DFT results

hexagonal Sr2AgCuAs2 (P-6m2, hexagonal) | MS1 | formation energy -0.8 eV/atom
tetragonal SrPdSi$_{3}$ (I4mm) | AM05 | formation energy -0.6 eV/atom
monoclinic YLuH$_{4}$S$_{4}$Cl$_{2}$ (Pm) | AM05 | formation energy -1.3 eV/atom
monoclinic SrPdIn (C2/m) | SG4 (remark: doubtful: it includes the strain energy of another functional's geometry) | formation energy -0.6 eV/atom
orthorhombic SrCaSn$_{2}$O$_{6}$ (Imm2) | HSE | formation energy -2.3 eV/atom
rhombohedral Ti$_{3}$W$_{2}$Si$_{2}$C$_{7}$ (R3m) | r2SCAN+rVV10 (remark: doubtful: it includes the strain energy of another functional's geometry) | formation energy 0.0 eV/atom
hexagonal CsCaCO$_{3}$F (P$\bar{6}$m2) | SevenNet-l3i5 (machine-learned potential) | formation energy -2.4 eV/atom
monoclinic ZnCu2GeS3Te (#8) | SevenNet-l3i5+D3(BJ) (machine-learned potential) | formation energy -0.4 eV/atom